DFT results

DFT-PBEsol predicts that CuGa2LiSe4 (No. 121) (+1% strain applied along the [100] axis) has a lowest Γ-point phonon frequency excluding acoustic modes (imaginary reported as negative) of 66.24 cm^-1.
DFT-HSE06 predicts that B2NP (No. 31) has a calculated minimum direct band gap of 1.618 eV.
DFT-HSE06 gives ordered Cs0.5K1.5AgAs (No. 6) an E_f of -0.43 eV per atom.
rVV10 predicts that Cl4LiY (No. 12) (+2% strain applied along the [010] axis) has a calculated bandgap energy of 3.46 eV.
DFT-HSE06 gives K3CrMo2O6 (C2/m) (remark: not the ground state; doubtful: the cell isn't fully relaxed) a volume of 12.6 Å3/atom.
DFT-PBEsol gives GaPS2TeSe (P1) (on the lattice of AlPS2TeSe) a total (electronic + ionic) dielectric constant of 11.8.
DFT-r2SCAN predicts that In4AlAs2P3 (Imm2) has an electron effective mass m* of 0.08 m_e.
PET-OMat-S (machine-learned potential) predicts that Mo4TaW (No. 65) ((010) biaxial strain, ε = -2%) has a lowest Γ-point phonon frequency excluding acoustic modes (imaginary reported as negative) of 137.9 cm^-1.